Simulation summary

When the complex formed by Al substituting for Hf and Ta substituting for Hf in monoclinic HfO₂ (charge -1, spin 1/2, about C1 symmetry, nucleus: Hf with 7 O at 2.04 to 2.27 Å, 3.45 Å from the atom with the most spin) is calculated with DD-PBE0 on HSE06 geometries, the spin-up minus spin-down electron count in the atom's Voronoi cell is 0.007 electrons.